Ta2Nb2CN3 [P-3m1] was studied in SOGGA, where its bulk modulus K equals 330 GPa. A neutral iron vacancy defect (VFe) in FeAl3Si2 [I4cm] (24-atom cell) was studied in DFT-r2SCAN, where its density of states N(E) averaged over approximately EF ± 0.4 eV equals 0.316 states/eV per atom. Within vdW-DF3-opt1, Cs3Te2Se2(110) surface [P-1] (13.1 Å film) is found to have a density of states N(E) averaged over approximately EF ± 0.2 eV of 0.277 states/eV per atom. Ru3Mo3Ni2 [P4mm] was studied in DFT-PBEsol, where its density of states N(E) averaged over approximately EF ± 0.4 eV equals 0.863 states/eV per atom. A freestanding sheet of Hf2ZrSnS8 [Pm] (1 layer) was studied in rev-vdW-DF2, where its orientationally averaged effective hole mass (harmonic average) equals 0.382 m_0. Within HISS, Lu2MoO6(101) surface [I-42m] (15.4 Å film) is found to have a calculated Eg (direct) of 5.307 eV. Within r²SCAN+rVV10+SOC, a substitutional lead impurity at the aluminum site (PbAl) in GaAlNP [P-4m2] (1 in 8) is found to have an energy of substitution of 3.51 eV. The (11-20) surface of LaNi2Ga [R-3m] (12.4 Å film) was studied in DFT-PBEsol, where its surface energy equals 1.43 J m⁻². Within PBEsol+DMFT, FeCo6Ga5 [Cmmm] is found to have a largest lasting magnetic moment of any d shell in the paramagnetic regime of 2.556 μ_B and a largest instantaneous d-shell magnetic moment of 2.760 μ_B. Mn6Ge2P [P-62m] was studied in DFT-PBEsol (remark: doubtful: it relaxed to a cell whose proportions differ from the given one's by over 8%), where its total magnetic moment per atom equals 1.03 μB per atom. Within DFT-PBEsol, a substitutional chlorine impurity at the fluorine site (ClF) in BaMgBiF [P4/nmm] (1 in 8) is found to have an energy of substitution of 2.41 eV. A freestanding sheet of yttrium iodide [R-3] (1 layer) was studied in MACE-MPA-0+D3(BJ) (machine-learned potential), where its cleavage energy equals 0.19 J m⁻².